Q: What does DFT-PBEsol give for trigonal YAsO2S in P3m1, no. 156?
A: The lowest optical phonon at the zone centre (negative if imaginary) is -120.6 cm⁻¹, the mean electronic relative permittivity is 8.556, the long-wavelength refractive index (mean over directions) is 2.925 and the birefringence (extraordinary less ordinary index) is -0.052.

Task: estimate the DFT-PBEsol result for rhombohedral GaInSSe in R3m, no. 160 (remark: without LO-TO splitting).
Answer: highest zone-center phonon frequency 223 cm⁻¹

Q: What does DFT-PBEsol give for tetragonal MgScZr2N in P4/mmm, no. 123?
A: The resistivity at 300 K is 22 μΩ cm.

Task: estimate the PET-MAD-S 1.6 (machine-learned potential) result for Mg2GaGe in Amm2.
Answer: lowest optical phonon at the zone centre (negative if imaginary) 105.8 cm⁻¹

Q: What does DFT-r2SCAN give for trigonal BaTiP2O8 in P-3m1, no. 164?
A: The static dielectric constant is 15.

Q: What does MACE-MPA-0 (machine-learned potential) give for rhombohedral Cd3Sn2Se2Te3 in R3m, no. 160?
A: The formation energy is -0.4 eV per atom.

Q: What does DFT-r2SCAN give for orthorhombic In2Te in Cmcm, no. 63?
A: The volume is 31 Å³ per atom.

Task: estimate the DFT (LDA) result for eta-AuSn4 in Ccce, no. 68 (under biaxial strain of -0.8% in the (001) plane).
Answer: density of states within about 0.2 eV of the Fermi level 0.442 states/eV per atom

Task: estimate the DFT (LDA) result for monoclinic Ti3ZnCu2Ga6 in C2/m, no. 12.
Answer: density of states within about 0.4 eV of the Fermi level 0.370 states/eV per atom

Q: What does DFT-PBEsol give for orthorhombic MnFe2 in Cmcm, no. 63 (under biaxial strain of +2.4% in the (100) plane) (remark: without LO-TO splitting)?
A: The highest zone-center phonon frequency is 296 cm⁻¹.

Task: estimate the MS-PBEl result for reidite (zirconium orthosilicate) in I4_1/a, no. 88.
Answer: formation energy -3.0 eV per atom
In experiments on ZrSiO4 (zircon, I41/amd), the formation enthalpy is -2023.8 kJ/mol, or -3.4959 eV/atom (298 K).

Q: What does HISS+SOC give for orthorhombic Cu2CdSiS2Te2 in Fmm2, no. 42?
A: The hole mass (harmonic mean over directions) is 0.429 m_e.

Q: What does DFT-r2SCAN give for tetragonal lanthanum copper oxysulfide in P4/nmm, no. 129?
A: The elastic constant C33 is 114.7 GPa, the elastic constant C44 is 39.37 GPa, the Poisson's ratio (Hill average) is 0.290, the longitudinal speed of sound in a polycrystal is 4.920 km/s, the transverse speed of sound in a polycrystal is 2.676 km/s and the elastic Debye temperature is 346.6 K.

Q: What does WC give for hcp metallic lithium in P6_3/mmc, no. 194?
A: The density of states within about 0.4 eV of the Fermi level is 0.464 states/eV per atom.

Task: estimate the DFT-HSE06 result for tetragonal Cs2CdCl2Br2 in I4/mmm, no. 139.
Answer: volume 37 Å³ per atom

Q: What does PET-OMAD-S (machine-learned potential) give for orthorhombic WTiSiGe in Pmm2, no. 25?
A: The lowest optical phonon at the zone centre (negative if imaginary) is 82.98 cm⁻¹.